Computed values

DFT (r2SCAN) gives O_N in the TiN(001)–m-ZrO2(010)–TiN(001) capacitor stack (outermost electrode layer at interface 1, site coordinated by 5 Ti, 9.2×10¹³ cm⁻²) (remark: one site in one model; not checked against measurements) a defect formation energy at the electrode Fermi level, referenced to O2 and N2 molecules of -2.23 eV.

DFT (PBEsol) predicts that an O vacancy in a stack of amorphous HfO2 and amorphous SiO2 between TiN(001) electrodes with 1.7 more O per nm² (distance 2.1 Å to the electrode's outermost atomic plane, interface 1 with amorphous HfO2, bonds to 2 Hf + 1 Ti, 8.6×10¹³ cm⁻²) (remark: one site in one model; the defect moves or rebonds away from this site; not checked against measurements) has a formation energy at the metal gate Fermi level, chemical potential from O2 molecules of 5.94 eV, a scavenging energy for moving this site's O to an interstitial site inside the electrode (negative = favourable) of 7.49 eV, an O scavenging energy with this site's O substituting at an already empty N site in the electrode (negative = energy gain) of 1.70 eV and an energy to move O from this site to the nearer interface (negative if favorable) of 1.85 eV.

DFT (r2SCAN) gives the H_O substitutional defect in the TaN(001)/m-HfO2(001)/TaN(001) heterostructure (2.3 Å from the terminating plane of the electrode at interface 1, local bonding 2 Hf + 1 Ta, density per area 7.5×10¹³ cm⁻²) (remark: one site in one model; the defect moves or rebonds away from this site; includes a wider rearrangement of the stack; not checked against measurements) a defect formation energy at the electrode Fermi level, referenced to H2 and O2 molecules of 5.17 eV.

hybrid DFT (HSE06) predicts that interstitial H in a stack of amorphous HfO2 between TiN(001) electrodes (1.6 Å from the electrode's outer plane at interface 1, 8.6×10¹³ per cm²) (remark: one site in one model; includes a wider rearrangement of the stack; not checked against measurements) has a formation energy at the metal gate Fermi level, chemical potential from H2 molecules of -0.61 eV.

DFT (r2SCAN) predicts that La occupying one Mo lattice site in an a-Al2O3 stack with Mo(110) top and bottom electrodes and excess O at an areal density of 6.2 nm⁻² (interface 1, first electrode layer from the oxide, 6 molybdenum and 3 oxygen neighbours, N = 8.9×10¹³ cm⁻²) (remark: one site in one model; not checked against measurements) has a formation energy at the electrode's Fermi level (against double hcp La and bcc Mo) of -1.61 eV.

LAK predicts that N substituting for O in a stack of monoclinic HfO2(010) sandwiched between Mo(110) electrodes with 5.6 extra O atoms/nm² (in monoclinic HfO2, 9.9 Å from the outermost electrode layer at interface 1, site with 3 Hf nearest neighbours, areal density 9.4×10¹³ cm⁻²) (remark: one site in one model; not checked against measurements) has a defect formation energy at the electrode Fermi level, referenced to N2 and O2 molecules of 3.84 eV.

hybrid DFT (HSE06) predicts that substitutional N at the O site in an amorphous SiO2 stack between Mo(110) electrodes with 1.8 extra O/nm² (in a-SiO2, 4.7 Å from the outermost atomic plane of the electrode at interface 1, coordinated by 2 Si, 8.9×10¹³ cm⁻²) (remark: one site in one model; includes a wider rearrangement of the stack; not checked against measurements) has a defect formation energy at the electrode Fermi level, referenced to N2 and O2 molecules of 4.01 eV.

DFT (r2SCAN) gives interstitial H in a stack of amorphous Al2O3 between W(110) electrodes with 6.2 more O per nm² (1.2 Å from the electrode's outer plane at interface 1, 8.8×10¹³ per cm²) (remark: one site in one model; not checked against measurements) a formation energy at the metal gate Fermi level, chemical potential from H2 molecules of -0.58 eV.

LAK gives O on N's site in a stack of amorphous SiO2 between TiN(001) electrodes with 1.7 more O per nm² (4.2 Å inside the electrode from interface 2, at a site bonded to 6 Ti, 8.6×10¹³ per cm²) (remark: one site in one model; not checked against measurements) a defect formation energy at the electrode Fermi level, referenced to O2 and N2 molecules of -1.55 eV.

hybrid DFT (HSE06) gives V_O defect in a stack of a-Al2O3 sandwiched between TiN(001) electrodes, with added O at an areal density of 5.2 nm⁻² (in a-Al2O3, 5.9 Å from the outermost atomic plane of the electrode at interface 2, coordinated by 3 Al, 8.6×10¹³ cm⁻²) (remark: one site in one model; includes a wider rearrangement of the stack; a lone defect's would differ; not checked against measurements) a formation energy at the metal gate Fermi level, chemical potential from O2 molecules of 5.13 eV, a scavenging energy for moving this site's O to an interstitial site inside the electrode (negative = favourable) of 6.87 eV and an O scavenging energy with this site's O substituting at an already empty N site in the electrode (negative = energy gain) of 0.67 eV.

DFT (r2SCAN) gives Al on Hf's site in a stack of monoclinic HfO2(001) between Ti3AlC(001) electrodes (5.2 Å from the electrode's outer plane at interface 1, in the monoclinic HfO2, at a site bonded to 7 O, 7.5×10¹³ per cm²) (remark: one site in one model; not checked against measurements) an E_f(EF = electrode Fermi level) vs. fcc Al and hcp Hf of 1.41 eV.

LAK predicts that Al on Hf's site in a stack of amorphous HfO2 between Ru(0001) electrodes (8.5 Å from the electrode's outer plane at interface 1, in the amorphous HfO2, at a site bonded to 7 O, 10.5×10¹³ per cm²) (remark: one site in one model; the defect moves or rebonds away from this site; includes a wider rearrangement of the stack; far spins add noise; not checked against measurements) has an E_f(EF = electrode Fermi level) vs. fcc Al and hcp Hf of 2.01 eV.

DFT (r2SCAN) gives Cl on O's site in a stack of orthorhombic Hf0.5Zr0.5O2 between TiN(111) electrodes (1.6 Å from the electrode's outer plane at interface 1, at a site bonded to 3 Ti + 1 Zr, 6.3×10¹³ per cm²) (remark: one site in one model; the defect moves or rebonds away from this site; not checked against measurements) a defect formation energy at the electrode Fermi level, referenced to Cl2 and O2 molecules of 3.52 eV.

DFT (r2SCAN) gives the N_O substitutional defect in the TaC(001)/m-HfO2(001)/TaC(001) heterostructure (2.1 Å from the terminating plane of the electrode at interface 1, local bonding 2 Hf + 1 Ta, density per area 7.5×10¹³ cm⁻²) (remark: one site in one model; not checked against measurements) a defect formation energy at the electrode Fermi level, referenced to N2 and O2 molecules of 3.05 eV.

hybrid DFT (HSE06) predicts that oxygen vacancy defect in an amorphous Al2O3 capacitor with top and bottom Ru(0001) electrodes (in a-Al2O3, 3.5 Å from the outermost atomic plane of the electrode at interface 1, coordinated by 3 Al, 10.5×10¹³ cm⁻²) (remark: one site in one model; includes a wider rearrangement of the stack; run without spin; not checked against measurements) has a formation energy at the metal gate Fermi level, chemical potential from O2 molecules of 4.85 eV, a scavenging energy for moving this site's O to an interstitial site inside the electrode (negative = favourable) of 5.94 eV and an energy to move O from this site to the nearer interface (negative if favorable) of 1.82 eV.

hybrid DFT (HSE06) predicts that N on O's site in a stack of amorphous SiO2 between W(110) electrodes with 1.8 more O per nm² (9.2 Å from the electrode's outer plane at interface 1, in the amorphous SiO2, at a site bonded to 2 Si, 8.8×10¹³ per cm²) (remark: one site in one model; a lone defect's would differ; not checked against measurements) has a defect formation energy at the electrode Fermi level, referenced to N2 and O2 molecules of 4.57 eV.

hybrid DFT (HSE06) gives La on Ru's site in a stack of amorphous SiO2 between Ru(0001) electrodes with 1.1 more O per nm² (1.2 Å from the electrode's outer plane at interface 1, at a site bonded to 1 O + 9 Ru, 10.5×10¹³ per cm²) (remark: one site in one model; the defect moves or rebonds away from this site; run without spin; a hybrid's energy for a metal is a doubtful reference; not checked against measurements) a ΔEf at the electrode Fermi energy (reference states: dhcp-La, hcp-Ru) of -2.92 eV.

LAK gives V_O defect in a stack of a-Al2O3 sandwiched between TaN(001) electrodes, with added O at an areal density of 4.8 nm⁻² (in a-Al2O3, 4.1 Å from the outermost atomic plane of the electrode at interface 1, coordinated by 3 Al, 8.0×10¹³ cm⁻²) (remark: one site in one model; includes a wider rearrangement of the stack; not checked against measurements) a formation energy at the metal gate Fermi level, chemical potential from O2 molecules of 7.01 eV, a scavenging energy for moving this site's O to an interstitial site inside the electrode (negative = favourable) of 5.55 eV and an energy to move O from this site to the nearer interface (negative if favorable) of 4.05 eV.

DFT (r2SCAN) gives extra H atom at an interstitial site in an Pt(111)/a-SiO2/Pt(111) sandwich (10.4 Å from the electrode's outermost atomic layer at interface 1, in the amorphous SiO2, 9.9×10¹³ cm⁻²) (remark: one site in one model; a lone defect's would differ; only one void was searched; not checked against measurements) a formation energy at the metal gate Fermi level, chemical potential from H2 molecules of 1.31 eV.

DFT (r2SCAN) gives N on O's site in a stack of amorphous Ta2O5 between TiN(001) electrodes with 5.2 more O per nm² (2.0 Å from the electrode's outer plane at interface 1, at a site bonded to 1 Ta + 1 Ti, 8.6×10¹³ per cm²) (remark: one site in one model; not checked against measurements) a defect formation energy at the electrode Fermi level, referenced to N2 and O2 molecules of 3.68 eV.

DFT (PBEsol) gives Al on Zr's site in a stack of orthorhombic Hf0.5Zr0.5O2 between W(001) electrodes with 6.0 more O per nm² (3.1 Å from the electrode's outer plane at interface 1, in the orthorhombic Hf0.5Zr0.5O2, at a site bonded to 7 O, 7.5×10¹³ per cm²) (remark: one site in one model; not checked against measurements) an E_f(EF = electrode Fermi level) vs. fcc Al and hcp Zr of 1.77 eV.

DFT (r2SCAN) gives extra H atom at an interstitial site in an Pt(111)/a-ZrO2/Pt(111) sandwich (7.8 Å from the electrode's outermost atomic layer at interface 2, in the amorphous ZrO2, 9.9×10¹³ cm⁻²) (remark: one site in one model; includes a wider rearrangement of the stack; only one void was searched; not checked against measurements) a formation energy at the metal gate Fermi level, chemical potential from H2 molecules of -1.27 eV.

hybrid DFT (HSE06) gives Al occupying one W lattice site in an a-HfO2 stack with W(110) top and bottom electrodes and excess O at an areal density of 6.2 nm⁻² (interface 1, first electrode layer from the oxide, 2 oxygen and 6 tungsten neighbours, N = 8.8×10¹³ cm⁻²) (remark: one site in one model; includes a wider rearrangement of the stack; a hybrid's energy for a metal is a doubtful reference; not checked against measurements) a formation energy at the electrode's Fermi level (against fcc Al and bcc W) of -1.17 eV.

LAK predicts that V_O defect in a stack of a-SiO2 sandwiched between TaN(001) electrodes, with added O at an areal density of 4.0 nm⁻² (in a-SiO2, 9.9 Å from the outermost atomic plane of the electrode at interface 2, coordinated by 2 Si, 8.0×10¹³ cm⁻²) (remark: one site in one model; not checked against measurements) has a formation energy at the metal gate Fermi level, chemical potential from O2 molecules of 5.74 eV and an energy to move O from this site to the nearer interface (negative if favorable) of 1.90 eV.